Simulation summary

DFT-HSE06 gives the (010) surface plane of CaMnF6 (C2/m, #12) (14.3 Å slab) an electron affinity (EA) of 5.8 eV.

DFT-HSE06 gives Nb3Te4 (P63/m, #176) a N(E) within ~0.4 eV of E_F of 0.278 states/eV per atom.

DFT (LDA) predicts that a neutral Ti-site vacancy (V(Ti)) in YTiNO2 (I212121, #24) (40-atom supercell, elemental reference states) (remark: doubtful: it includes the strain energy of another functional's geometry) has an E_f of 8.4 eV.

rVV10 gives a two-dimensional crystal of Hf5SSe8Te (Cm, #8) (2L) a calculated lowest direct bandgap of 0.992 eV.

LC-ωPBE predicts that a Cr dopant on a Re site (Cr(Re)) (next to 3 Re, 1 S, 3 Se and 2 Te) in Re2SSe2Te (P-1, #2) (1 out of 12) has a total magnetization of the cell of 1 μ_B and a highest spin moment of any atom of 2.661 μ_B.

DFT-r2SCAN gives a B dopant on a Ge site (B(Ge)) in Tl2GeSe3 (P-1, #2) (1 out of 6) a ΔE_sub of 1.3 eV.

DFT-PBEsol predicts that a Sb dopant on a Ge site (Sb(Ge)) in MgPt7Ge2Bi2 (Fmmm, #69) (1 out of 4) has a ΔE_sub of 0.0 eV.

MS-B86bl gives NaMoCl6 (R-3, #148) a N(E) within ~0.4 eV of E_F of 0.418 states/eV per atom, a spin polarization ratio near the Fermi energy of 97.71 % and a highest spin moment of any atom of 0.927 μ_B.